Computed values

cubic CdTe, point defect Os<sub>Cd</sub>, q = +2; r2SCAN meta-GGA (remark: such values missed their lab check, which had only other elements); initial-state chemical shift of the Te 3d binding energy with respect to the defect-free host, averaged over 4 atoms located 2.6 Å from the center of the defect: 1.19 eV; initial-state chemical shift of the Cd 3d binding energy with respect to the defect-free host, averaged over 11 atoms located 4.6 Å from the center of the defect: 0.55 eV